DFT results

* LiMgPd₂Al₂ (P-3m1, #164): DFT (r2SCAN) abs(CQ) for Mg 8.19 MHz, highest ν_NQR(Mg) 2.46 MHz, principal component of the electric field gradient at the palladium site -0.97 ×10²¹ V/m², ηQ(Pd) 0.00, abs(CQ) for Pd 15.4 MHz, highest ν_NQR(Pd) 4.63 MHz
* RbAl₃P₆O₂₀ (C222₁, #20): DFT (r2SCAN) r2SCAN Eg w/o SOC 6.38 eV
* CaLa₂Ni₂ (P4/mbm, #127): DFT (r2SCAN) ΔHf -0.1 eV/atom
* TlH₃F₄ (R-3c, #167): DFT (r2SCAN) average Bader volume of Tl 29.9 Å3, average Bader volume of H 0.9 Å3, average Bader volume of F 17.7 Å3
* TiMoCr₄ (F-43m, #216): DFT (r2SCAN) imaginary part of the dielectric constant due to interband transitions at 3 eV 26, imaginary part of the dielectric constant due to interband transitions at 5 eV 11
* Sc3FeGa3Sn2 (P-62m): DFT (r2SCAN) orbital-resolved DOS at EF for Sc 3d (eV⁻¹ per Sc atom) 0.22, orbital-resolved DOS at EF for Fe 3d (eV⁻¹ per Fe atom) 0.25, orbital-resolved DOS at EF for Ga 4s (eV⁻¹ per Ga atom) 0.010, orbital-resolved DOS at EF for Ga 4p (eV⁻¹ per Ga atom) 0.034, orbital-resolved DOS at EF for Sn 5s (eV⁻¹ per Sn atom) 0.002, orbital-resolved DOS at EF for Sn 5p (eV⁻¹ per Sn atom) 0.058
* Pt3Cu4 (R-3): DFT (r2SCAN) per-atom electron population of the occupied Pt(5d) states 9.2, band center ε_5d − EF of occupied Pt states -2.88 eV, per-atom electron population of the occupied Cu(3d) states 9.7, band center ε_3d − EF of occupied Cu states -2.30 eV
* α-europium molybdate: DFT (r2SCAN) Pugh's ductility index (B/G) 2.11, compressional wave velocity 4.40 km s⁻¹, sound velocity vT (shear mode) 2.37 km s⁻¹, average sound speed v_avg 2.65 km s⁻¹, ΘD 327 K, theoretical minimum κL 0.88 W/m·K